First-principles data

* As7 Gd2 Ni12 (#174), substitutional Sc impurity at the Gd site (Sc<sub>Gd</sub>) (18-fold site), on 1 of 4 sublattice sites: DFT-r2SCAN density of states within about 0.4 eV of the Fermi energy 0.567 states/eV per atom, spin polarization near the Fermi level -3.04 %, cell spin magnetic moment 21.57 μB, largest on-site spin moment 7.093 μB
* Rh3Pd (I4/mmm), (100) surface, 7.6 Å film: TASK density of states within about 0.2 eV of the Fermi energy 1.717 states/eV per atom
* Ni12 P7 U2 (#174), neutral vacancy on the P sublattice (V<sub>P</sub>) (7-fold site), supercell size: 42 atoms: DFT-PBEsol spin polarization near the Fermi level 28.70 %, largest on-site spin moment 1.503 μB
* Cu3 Si1 (0001) (#194), 8.1 Å thin film: DFT-HSE06 density of states within about 0.2 eV of the Fermi energy 0.197 states/eV per atom
* As5 Ga6 P1 (010) (#8), 17.9 Å thin film: DFT-PBEsol calculated minimum direct band gap 0.987 eV
* Pd1 Pt1 Zr6 (100) (#139), 7.0 Å thin film: HSE12s density of states within about 0.2 eV of the Fermi energy 1.108 states/eV per atom
* In6GaPAs6 (Imm2), Mg substituting for In (site 4 of 6), 1 in 12: DFT-HSE06 calculated maximum gap around the Fermi energy 0.577 eV, calculated HOMO-LUMO energy gap ΔE<sub>HL</sub> 0.000 eV
* Cu4 Ga1 Y1 (#65): DFT-r2SCAN density of states within about 0.4 eV of the Fermi energy 0.457 states/eV per atom
* Sc3Sb2Te (C2/m): OFR2 (remark: doubtful: it includes the strain energy of another functional's geometry) E<sub>f</sub> -1.14 eV atom⁻¹
* Mo1 Nb1 W1, slab cut parallel to the (110) plane, approximately 8 Å in thickness, {10-10}-oriented in the parent hexagonal frame, aluminum in place of the outermost tungsten: DFT-HSE06 calculated VBM–CBM gap 0.00 eV
* Pt3TeS4Se (R3), sheet, 2 layers: HSE06+D3 (remark: doubtful) E<sub>vac</sub> − E<sub>CBM</sub> 3.80 eV
* tetradymite (Bi<sub>2</sub>Te<sub>2</sub>S) (#166), substitutional Mg impurity at the Bi site (Mg<sub>Bi</sub>), on 1 of 14 sublattice sites: r²SCAN+D3(BJ) unit cell dimension a 4.236 Å, c 30.07 Å, average of the 6 shortest interatomic distances from the doping site 2.836 Å, ΔV<sub>atom</sub>/V<sub>atom</sub> -2.197 %
* Ba3 O8 Ta2 (#166), substitutional Zr impurity at the Ta site (Zr<sub>Ta</sub>), on 1 of 4 sublattice sites: DFT-r2SCAN unit cell dimension a 6.084 Å, c 21.46 Å, average of the 4 shortest interatomic distances from the doping site 1.949 Å, ΔV<sub>atom</sub>/V<sub>atom</sub> 0.897 %
* Ag1 Cu9 (100) (#12), 8.1 Å thin film: DFT-HSE06 calculated VBM–CBM gap 0.00 eV
* Cl1 I2 In1 Pb1 (#63): SOGGA (remark: doubtful: it includes the strain energy of another functional's geometry) E<sub>f</sub> -0.78 eV atom⁻¹
* double perovskite Sr<sub>2</sub>AlTaO<sub>6</sub>, substitutional In impurity at the Sr site (In<sub>Sr</sub>), on 1 of 8 sublattice sites: GW (G0W0@r²SCAN) calculated maximum gap around the Fermi energy 2.576 eV, calculated HOMO-LUMO energy gap ΔE<sub>HL</sub> 1.624 eV